When Bi4 Cs1 Ga1 Ta9 W4 (No. 10) is calculated with r²SCAN, the mass density is 12.75 g/cm³, the decomposition energy (negative if stable) is 88 meV per atom, the cohesive energy E_c is 6.18 eV/atom and the electronic density of states at the Fermi level N(E_F) is 0.58 per eV per atom.
We ran r²SCAN+U, Reuss's bound at 300 K on Al3 O6 V1 (No. 148) and found that its r2SCAN+U Reuss bulk modulus B_R at room temperature is 238.6 GPa.
When N2 Th1 Zr1 (No. 166) is calculated with r²SCAN, the mean atomic volume is 14 Å³/atom.
When the (100) surface of Cr2VBO6 (Pna21) is calculated with r²SCAN, the surface energy per unit area is 1.6 J/m2.
We ran r²SCAN+rVV10 on In2 Mg1 S2 Se2 (No. 166) and found that its magnetization M is 0.0 μ_B/atom.
We ran r²SCAN+rVV10 on a neutral vacancy on the tellurium sublattice (V_Te) in Ba2 Hg1 Na2 Po2 Te1 (No. 166) (at the Te-rich extreme) and found that its formation energy is 4.7 eV.
When the (130) surface of LuTa2C3 (Immm) is calculated with r²SCAN, the surface energy per unit area is 1.5 J/m2.
We ran r²SCAN on NaAgAu2Hf2O6 (C2/m) and found that its calculated energy gap is 2.2 eV.